Simulation summary

We ran ωB97M-V/SMD//B3LYP-D4 on the first intermediate in the aqueous cleavage of the Si-H bond of Si(OSiH3)(SiH3)2-H (a cluster model of silicon's native oxide) by OH⁻ with N(CH3)4⁺ (3 further explicit waters, etchant at 1 mol/L, its parts already together, associative path; at this point: adduct) and found that its Si(central)–H(leaving) Wiberg index is 0.90, its partial charge on the central Si from IAO population analysis is 0.71 e and its IAO partial charge of the leaving hydrogen atom is -0.17 e.
We ran ωB97M-V/SMD//B3LYP-D4 on the first transition state in the aqueous cleavage of the Si-H bond of Si(GeH3)3-H (a cluster model of SiGe) by OH⁻ with N(CH3)4⁺ (3 further explicit waters, etchant at 1 mol/L, its parts already together, associative path; at this point: Si-O forms) and found that its Si(central)–H(leaving) Wiberg index is 0.94, its partial charge on the central Si from IAO population analysis is 0.26 e, its IAO partial charge of the leaving hydrogen atom is -0.12 e and its Wiberg index for the partially formed Si-O bond is 0.13.
We ran ωB97M-V/SMD//B3LYP-D4 on the intermediate in the aqueous oxidation of the Si-H bond of Si(OH)3-H by H2O2 with HF (3 further explicit waters, etchant at 1 mol/L, its parts already together, multistep oxidation; at this point: adduct) and found that its Si(central)–H(leaving) Wiberg index is 0.80, its partial charge on the central Si from IAO population analysis is 1.63 e and its IAO partial charge of the leaving hydrogen atom is -0.24 e.
When the transition state in the aqueous oxidation of the Si-H bond of Si(SiH3)3-H (a cluster model of silicon) by H2O2 with HF (3 further explicit waters, etchant at 1 mol/L, its parts already together, one-step oxidation; at this point: Si-O forms, H-O forms, Si-H breaks, O-O breaks and 4 H transfers) is calculated with ωB97M-V/SMD//B3LYP-D4, the Si(central)–H(leaving) Wiberg index is 0.71, the partial charge on the central Si from IAO population analysis is 0.30 e, the IAO partial charge of the leaving hydrogen atom is -0.10 e and the Wiberg index for the partially formed Si-O bond is 0.37.